Computed values

## TaZnAl2 (I4/mmm)
SevenNet-l3i5 (machine-learned potential) results
shear modulus (Hill average): 38.01 GPa
Young's modulus (Hill average): 104.1 GPa
elastic constant C11: 174.8 GPa
elastic constant C12: 165.1 GPa
elastic constant C13: 72.02 GPa
elastic constant C33: 233.2 GPa

## Li2CaY3S6 (C2/m)
PET-OMat-S (machine-learned potential) results
shear modulus (Hill average): 36.70 GPa
Young's modulus (Hill average): 90.60 GPa
Poisson's ratio (Hill average): 0.234
longitudinal speed of sound in a polycrystal: 5.597 km/s
transverse speed of sound in a polycrystal: 3.297 km/s
elastic Debye temperature: 394.1 K

## Fe4Pt3Ni (I4/mmm)
SevenNet-l3i5 (machine-learned potential) results
shear modulus (Hill average): 38.07 GPa
Young's modulus (Hill average): 106.8 GPa
elastic constant C11: 209.6 GPa
elastic constant C12: 168.6 GPa
elastic constant C13: 157.6 GPa
elastic constant C33: 278.7 GPa

## Ag3TlGa2S6 (I-4)
PET-OMAD-S (machine-learned potential) results
shear modulus (Hill average): 18.18 GPa
Young's modulus (Hill average): 49.77 GPa
elastic constant C11: 79.65 GPa
elastic constant C12: 57.67 GPa
elastic constant C13: 55.26 GPa
elastic constant C33: 74.16 GPa